| Crystal | Symmetry | Case | Theory | Remark | Result |
|---|---|---|---|---|---|
| HfZrRuRh | F-43m | point defect v_Hf×, 32-atom cell | r2SCAN meta-GGA | - | density of states within about 0.4 eV of the Fermi level 0.633 states/eV per atom |
| NbV2Ir5 | Amm2 | - | DFT (PBEsol) | - | density of states within about 0.4 eV of the Fermi level 0.803 states/eV per atom; shear modulus (Hill average) 168.2 GPa; Young's modulus (Hill average) 429.1 GPa; highest zone-centre vibration of the computed cell 295.1 cm⁻¹; energy of mixing from V3Ir5 and Nb3Ir5 in the Amm2 structure 4.553 meV/atom; Poisson's ratio (Hill average) 0.276 |
| Hg7SeTe6 | Cm | - | HISS | - | calculated gap between filled and empty levels 0.028 eV |
| Ti7Ni6 | R-3m | (10-11) surface, 12.3 Å film | HSE06 hybrid DFT | - | calculated band gap 0.0 eV |
| BaMnRhP2 | I-4m2 | - | HSEsol | - | density of states within about 0.4 eV of the Fermi level 0.338 states/eV per atom |
| Au3Cu7 | C2/m | - | r2SCAN meta-GGA | - | lattice constant a 13.63 Å; lattice constant b 3.763 Å; lattice constant c 5.334 Å; density 12.87 g/cm³; mean distance to the nearest neighbour 2.611 Å; β of the conventional cell 102.2 ° |
| BaIrGa6 | P4/mmm | point defect Ga_Ir×, 32-atom cell, from the pure elements | HSE06 hybrid DFT | doubtful: it includes the strain energy of another functional's geometry | formation energy 1.1 eV |
| HgSnSe | P3m1 | Sb substituting for Sn, 1 in 9 | HSE06 hybrid DFT | - | calculated gap between filled and empty levels 0.000 eV |
| ordered Li2MgSi0.5Ge0.5 | Cmm2 | point defect F_i×, 32-atom cell, from the pure elements | HSE06 hybrid DFT | doubtful: it includes the strain energy of another functional's geometry | formation energy -3.5 eV |
| Au7Ag5 | C2/m | point defect Pb_Ag (next to 5 Ag and 7 Au), 1 in 15 | DFT-LDA | - | density of states within about 0.4 eV of the Fermi level 0.272 states/eV per atom |
| MgAg8Sn2 | P-1 | point defect C_i×, 33-atom cell | HISS | - | density of states within about 0.4 eV of the Fermi level 0.230 states/eV per atom |
| Co3Al | I4/mmm | - | DFT-LDA | - | density of states within about 0.4 eV of the Fermi level 1.312 states/eV per atom; spin polarisation near the Fermi level -64.50 %; largest spin moment on one atom 1.549 μB |